Compound	System	Theory	Remark	Magnetic moment of the Co solute [μB]
Co at the Σ7 (321)[-111] symmetric tilt grain boundary in bcc W	substituting for W, 2.66 solute atoms per nm²	DFT (PBEsol)	the functionals differ on the solute's moment	0.00
Co on the Ru site at the Σ3 (112)[1-10] symmetric tilt grain boundary of CsCl-type RuAl	segregant areal density 4.59 nm^-2	DFT (LDA)	the solute changed the boundary's structure	0.89
Co at the Σ5 (210)[001] symmetric tilt grain boundary in fcc Ir	occupying Ir lattice sites, 6.05 solutes per nm²	DFT (LDA)	-	1.05
Co at the Σ11 (113)[1-10] symmetric tilt grain boundary in fcc Cu	occupying Cu lattice sites, 1.18 solutes per nm²	DFT (PBEsol)	the solute's site lies off the boundary plane	1.26
Co-doped (11-23)[1-100] symmetric tilt grain boundary in hcp Ru	occupying Ru lattice sites, 3.63 solutes per nm²	DFT (r2SCAN)	the solute changed the boundary's structure; the functionals differ on the solute's moment	1.77
Co_Si substitutional defect at the (110) twin boundary of MnP-type NiSi	segregant areal density 2.94 nm^-2	DFT (PBEsol)	-	0.96